First-principles data

compound & space group & system & theory & result \\
\hline
bixbyite In2O3 & Ia-3 & Ga on In's site next to Mo on In's site, charge +2, spin 1/2, on the In site with 6 O at a mean 2.19 Å and the In site with 6 O at a mean 2.19 Å, about C1 symmetry, nucleus: In with 6 O at 2.15 to 2.35 Å, 3.36 Å from the atom with the most spin & HSE06 hybrid DFT & indium-115 quadrupole coupling constant eQV_zz/h 207 MHz; nuclear quadrupole coupling asymmetry η 0.32; net spin within the atom's Voronoi cell 0.003 electrons; s-orbital spin population in the atom's PAW sphere 0.002 electrons; site-projected net spin of p character (PAW sphere) 0.001 electrons \\
monoclinic indium gallium zinc oxide InGaZnO$_4$ & P2/m & Ir-on-Ga substitution (Ir$_{Ga}$), Ga and Zn ordered in rows, charge 0, spin 1, about Cs symmetry, nucleus: In with 6 O at 2.16 to 2.25 Å, 3.72 Å from the atom with the most spin & PBEsol on HSE06 geometries & indium-115 quadrupole coupling constant eQV_zz/h 201 MHz; net spin within the atom's Voronoi cell 0.001 electrons \\
beta-Ga2O3 & C2/m & Ca on Ga's site next to In on Ga's site, charge +1, spin 1, on the Ga site with 6 O at a mean 2.00 Å and the Ga site with 6 O at a mean 2.00 Å, about C1 symmetry, nucleus: In with 6 O at 2.07 to 2.22 Å, part of the defect, 3.76 Å from the atom with the most spin & HSE06 hybrid DFT & indium-115 quadrupole coupling constant eQV_zz/h 127 MHz; nuclear quadrupole coupling asymmetry η 0.40; net spin within the atom's Voronoi cell 0.000 electrons \\
monoclinic HfO$_2$ & P2$_1$/c & defect pair of an In-on-Hf substitution and a Nb-on-Hf substitution (In$_{Hf}$–Nb$_{Hf}$), charge +1, spin 1/2, about C1 symmetry, nucleus: In with 7 O at 2.09 to 2.34 Å, part of the defect, 2.21 Å from the atom with the most spin & PBEsol on HSE06 geometries & indium-115 quadrupole coupling constant eQV_zz/h 98.5 MHz; net spin within the atom's Voronoi cell -0.003 electrons \\